## VHf2Se4Te2 (space group C2/m)
rev-vdW-DF2 results
volume: 25 Å³/atom